GGA-PBEsol run on trigonal Sb₃AlAs₄ [P3m1, No. 156], keeping the In₃AlAs₄ lattice finished: mean density of states in a window of roughly ±0.2 eV centred on EF = 0.501 states/eV per atom
GGA-PBEsol run on Cu2ScAlS3Se [P1] finished: polycrystalline shear modulus in the Voigt-Reuss-Hill approximation = 19.17 GPa, polycrystalline Young's modulus (Hill) = 52.26 GPa, Poisson's ratio (Hill) = 0.363, longitudinal wave velocity of the polycrystalline aggregate = 4.753 km/s, polycrystalline shear wave velocity = 2.205 km/s
GGA-PBEsol run on rhombohedral MgBeZn₂Te₄ [R3m, No. 160], ε_biax = -1.6% in the (101̄0) plane finished: strain energy per atom = 4.007 meV/atom, avg. in-plane stress (+ = tension) = -1.468 GPa
evGW0@r2SCAN run on Sc2ZnSnO6 [R3], -1% uniaxial strain along [0001] finished: calculated bandgap energy = 5.36 eV